Relaxed structures from a DFT study of B on C's site next to Ge on C's site in C (Fd-3m)

They can include metastable forms, forms that only their symmetry keeps from distorting, and reference structures, such as a clean host or a free molecule. Many lattices were held, and may come from another functional. Learned potentials proposed many of the starting structures, and made any amorphous part.

A supercell with the defect (1 B, 214 C and 1 Ge atoms, charge +1), relaxed in r2SCAN:
216
Lattice="0 0 10.6793 0 -10.6793 0 10.6793 0 0" pbc="T T T"
C 0.443 -10.236 0.443
C 4.009 -10.232 0.445
C 7.565 -10.235 0.442
C 2.223 -8.462 0.447
C 5.794 -8.464 0.447
C 9.326 -8.474 0.441
C 0.39 -6.728 0.428
C 7.562 -6.679 0.445
C 5.792 -4.893 0.447
C 9.336 -4.898 0.442
C 0.425 -3.095 0.376
C 4.058 -3.06 0.427
C 7.566 -3.113 0.443
C 2.228 -1.327 0.442
C 5.804 -1.317 0.441
C 9.336 -1.327 0.434
C 4.031 -6.701 0.461
Ge 2.207 -4.878 0.461
C 10.23 -9.351 1.334
C 3.118 -9.348 1.337
C 6.68 -9.349 1.336
C 1.334 -7.58 1.336
C 4.915 -7.585 1.342
C 8.446 -7.576 1.335
C 6.678 -5.788 1.337
C 10.208 -5.809 1.334
C 4.91 -4.004 1.336
C 8.451 -4.007 1.333
C 3.139 -2.198 1.334
C 6.681 -2.221 1.334
C 10.208 -2.198 1.347
C 1.337 -0.441 1.333
C 4.906 -0.436 1.335
C 8.452 -0.442 1.335
C 3.225 -5.895 1.5
B 1.087 -3.756 1.583
C 2.227 -10.236 2.226
C 5.791 -10.234 2.227
C 9.343 -10.236 2.224
C 0.443 -8.463 2.227
C 4.011 -8.468 2.234
C 7.564 -8.461 2.226
C 5.798 -6.681 2.234
C 9.332 -6.69 2.225
C 0.425 -4.964 2.245
C 7.566 -4.897 2.226
C 2.294 -3.095 2.245
C 5.793 -3.113 2.227
C 9.335 -3.113 2.226
C 0.443 -1.325 2.226
C 4.02 -1.322 2.225
C 7.566 -1.333 2.224
C 2.242 -6.728 2.279
C 4.058 -4.912 2.279
C 1.336 -9.351 3.119
C 4.901 -9.35 3.119
C 8.454 -9.347 3.115
C 6.68 -7.571 3.119
C 10.233 -7.573 3.116
C 1.336 -5.809 3.141
C 8.451 -5.791 3.116
C 3.139 -4.006 3.141
C 6.681 -4.006 3.119
C 10.208 -3.993 3.141
C 1.323 -2.198 3.141
C 4.903 -2.223 3.116
C 8.449 -2.221 3.118
C 3.121 -0.441 3.116
C 6.678 -0.445 3.115
C 10.231 -0.44 3.118
C 3.119 -7.601 3.151
C 4.931 -5.789 3.15
C 0.445 -10.236 4.006
C 4.01 -10.236 4.009
C 7.566 -10.236 4.005
C 2.228 -8.474 4.023
C 5.788 -8.457 4.009
C 9.344 -8.46 4.005
C 0.444 -6.69 4.017
C 4.014 -6.683 4.021
C 7.566 -6.68 4.009
C 2.228 -4.898 4.013
C 5.804 -4.898 4.023
C 9.336 -4.905 4.012
C 0.443 -3.113 4.014
C 4.02 -3.114 4.017
C 7.566 -3.115 4.006
C 2.235 -1.327 4.013
C 5.79 -1.334 4.005
C 9.345 -1.335 4.004
C 3.117 -9.352 4.903
C 6.676 -9.346 4.896
C 10.233 -9.347 4.895
C 1.335 -7.576 4.903
C 4.899 -7.569 4.904
C 8.454 -7.569 4.894
C 3.119 -5.789 4.902
C 6.682 -5.786 4.903
C 10.233 -5.791 4.898
C 1.337 -4.007 4.898
C 4.906 -4.004 4.903
C 8.452 -4.004 4.897
C 3.121 -2.223 4.898
C 6.677 -2.224 4.895
C 10.231 -2.221 4.9
C 1.335 -0.442 4.897
C 4.899 -0.445 4.894
C 8.454 -0.445 4.895
C 2.227 -10.235 5.784
C 5.787 -10.234 5.785
C 9.344 -10.236 5.783
C 0.443 -8.461 5.785
C 4.007 -8.457 5.789
C 7.564 -8.457 5.785
C 2.225 -6.679 5.787
C 5.787 -6.677 5.789
C 9.34 -6.68 5.783
C 0.443 -4.897 5.783
C 4.009 -4.895 5.787
C 7.565 -4.897 5.784
C 2.227 -3.113 5.783
C 5.791 -3.113 5.785
C 9.343 -3.115 5.783
C 0.445 -1.333 5.783
C 4.01 -1.331 5.783
C 7.566 -1.335 5.783
C 1.334 -9.349 6.669
C 4.896 -9.343 6.676
C 8.453 -9.346 6.673
C 3.114 -7.566 6.676
C 6.673 -7.566 6.676
C 10.229 -7.571 6.669
C 1.333 -5.788 6.67
C 4.897 -5.784 6.676
C 8.446 -5.786 6.666
C 3.118 -4.002 6.671
C 6.68 -4.004 6.669
C 10.23 -4.006 6.668
C 1.336 -2.221 6.668
C 4.901 -2.22 6.669
C 8.454 -2.224 6.671
C 3.117 -0.436 6.666
C 6.676 -0.443 6.673
C 10.233 -0.445 6.671
C 9.326 -4.898 7.545
C 2.228 -1.316 7.544
C 0.443 -10.234 7.558
C 4.007 -10.229 7.562
C 7.564 -10.234 7.562
C 2.222 -8.463 7.555
C 5.784 -8.453 7.565
C 9.34 -8.457 7.561
C 0.436 -6.681 7.551
C 4.004 -6.674 7.566
C 7.56 -6.677 7.562
C 2.223 -4.893 7.557
C 5.794 -4.892 7.555
C 0.443 -3.113 7.555
C 4.011 -3.105 7.551
C 7.564 -3.113 7.558
C 5.788 -1.331 7.561
C 9.344 -1.334 7.559
C 10.229 -9.35 8.448
C 1.327 -7.585 8.434
C 8.445 -7.569 8.45
C 10.198 -5.789 8.418
C 1.334 -4.004 8.438
C 4.915 -3.997 8.434
C 8.446 -4.004 8.443
C 3.119 -2.189 8.418
C 6.68 -2.22 8.448
C 10.233 -2.223 8.446
C 1.335 -0.436 8.443
C 4.899 -0.436 8.45
C 3.114 -9.343 8.452
C 6.673 -9.343 8.453
C 4.892 -7.561 8.457
C 3.108 -5.778 8.451
C 6.673 -5.784 8.452
C 8.455 -0.445 8.45
C 2.225 -10.232 9.34
C 5.787 -10.23 9.342
C 9.34 -10.236 9.339
C 0.436 -8.468 9.338
C 4.004 -8.453 9.345
C 7.56 -8.457 9.342
C 2.209 -6.701 9.318
C 5.783 -6.674 9.345
C 9.328 -6.683 9.335
C 0.39 -4.912 9.291
C 4.031 -4.878 9.318
C 7.562 -4.895 9.34
C 2.242 -3.06 9.291
C 5.798 -3.105 9.338
C 9.332 -3.114 9.328
C 0.444 -1.322 9.328
C 4.014 -1.318 9.335
C 7.566 -1.331 9.339
C 1.17 -5.895 10.123
C 3.225 -3.84 10.123
C 8.446 -9.352 10.232
C 1.333 -9.348 10.231
C 4.897 -9.343 10.235
C 3.108 -7.567 10.241
C 6.673 -7.566 10.235
C 10.198 -7.601 10.23
C 4.897 -5.778 10.241
C 8.447 -5.789 10.23
C 6.678 -4.002 10.231
C 10.208 -4.005 10.21
C 1.336 -2.198 10.209
C 4.931 -2.189 10.23
C 8.451 -2.223 10.227
C 3.119 -0.437 10.23
C 6.682 -0.436 10.232
C 10.233 -0.441 10.227
